Computed values

Crystal  Theory  Calculated band gap Eg [eV]
cubic perovskite CaCsF3  hybrid DFT (HSE06)  9.37